Within DFT (PBEsol), TiZr₂HfN₄ (#187) is found to have a mean atomic volume of 11.1 Å³/atom.

Nb₂O₂IBr₃ (#1) (+3% uniaxial strain along [010]) was studied in rVV10 (remark: without LO-TO splitting), where its highest phonon wavenumber at q = 0 (without LO–TO splitting) equals 409 1/cm.

Zn₂Cd₄Se₅Te (#8) was studied in BLYP+D3(BJ), where its electron effective mass m* equals 0.07 mₑ.

Within hybrid DFT (HSE06), MoSiGe (#153) is found to have a mean atomic volume of 14.0 Å³/atom.

TiPt4Al3 (P4/mmm) was studied in HSEsol, where its mean atomic volume equals 14.5 Å³/atom.

Within mBEEF, Ba4MgSe5 (R-3m) is found to have a mean atomic volume of 33.3 Å³/atom.

SnRh₂Ba (#166) (-1.5% uniaxial strain along [0001]) was studied in DFT (PBEsol), where its lowest zone-center optical phonon frequency (negative if imaginary) equals 58.42 1/cm.

Sc₂O₃ (#12) was studied in DFT (PBEsol), where its lowest zone-center optical phonon frequency (negative if imaginary) equals 100.2 1/cm, its ⟨ε∞⟩ equals 4.675 and its n∞ (orientational average) equals 2.162. Experiment gives Sc2O3 (Ia-3) an electronic permittivity of 4 (from n squared) and a refractive index of 1.994 (at 589 nm).

SnFe₂Si₃ (#107) was studied in DFT (r2SCAN), where its mean atomic volume equals 14.3 Å³/atom.

Within DFT (r2SCAN), CoInSb (F-43m) is found to have a density of states within about 0.2 eV of the Fermi energy of 0.634 states/eV per atom, a Fermi-surface average of vF of 5.086 10⁵ m/s, a direction-averaged ωp of 4.747 eV and a bulk resistivity × MFP, directional mean of 11.55 10⁻¹⁶ Ω m².

Within PET-OMAD-S (machine-learned potential), In₂LuTe₂S₂ (#8) is found to have a mean atomic volume of 26.7 Å³/atom.

CdBaSr₂ (#99) was studied in DFT (PBEsol), where its density of states within about 0.2 eV of the Fermi energy equals 0.979 states/eV per atom, its Fermi-surface average of vF equals 2.974 10⁵ m/s, its Hill-averaged shear modulus GH equals 10.52 GPa, its polycrystalline Young's modulus (Hill) equals 25.91 GPa, its second-order elastic constant C11 equals 32.19 GPa and its second-order elastic constant C12 equals 6.99 GPa.

TiSc₂SiC (#123) was studied in MACE-MPA-0 (machine-learned potential), where its B0 equals 114 GPa.

Cd₆SeS₃Te₂ (#5) (+3.6% shear strain between [100] and [010]) was studied in Stillinger-Weber (force field), where its strain energy equals 3.933 meV atom⁻¹ and its shear stress equals 1.245 GPa.

BiPdOs (#216) was studied in DFT (r2SCAN), where its lowest zone-center optical phonon frequency (negative if imaginary) equals 143.4 1/cm.

Within DFT (PBEsol), Ge4AsP3 (I4mm) (at 3 GPa) is found to have a density of states within about 0.2 eV of the Fermi energy of 0.211 states/eV per atom.

Within r²SCAN+rVV10, FrBiBr6 (R-3) (+0.75% biaxial strain in the (11-20) plane) is found to have a mean atomic volume of 35.4 Å³/atom.

Within hybrid DFT (HSE06), Nb₂Ba₄O₉ (#176) is found to have a computed VBM–CBM gap of 5.17 eV.

Pd₂PtMg (#123) was studied in SOGGA11 (remark: without LO-TO splitting), where its highest phonon wavenumber at q = 0 (without LO–TO splitting) equals 259 1/cm.

AgC2N3 (Cmcm) was studied in HSE06+D3, where its computed minimum direct energy gap equals 4.727 eV.

PtSnTiSe₆ (#156) was studied in PBEsol+DMFT, where its maximum dynamically screened moment of a d shell in the paramagnetic state equals 0.064 Bohr magnetons and its instantaneous d-shell moment (maximum over sites) equals 1.450 Bohr magnetons.

Mg₂Sr₃As₄ (#12) was studied in DFT (PBEsol), where its mean atomic volume equals 25.8 Å³/atom.

Ta3CrRu4 (Im-3m) was studied in DFT (PBEsol), where its density equals 13.88 g/cm3, its mean nearest-neighbour distance equals 2.687 angstrom, its a equals 6.206 angstrom and its Ta-site bond length averaged over the 8 nearest neighbours equals 2.687 angstrom.

NiAs-type SnIr (+1% biaxial strain in the (11-20) plane) was studied in SOGGA, where its density of states within about 0.2 eV of the Fermi energy equals 0.383 states/eV per atom, its Fermi-surface average of vF equals 7.954 10⁵ m/s, its strain energy equals 2.314 meV atom⁻¹ and its average in-plane normal stress (+ tensile, − compressive) equals 1.838 GPa.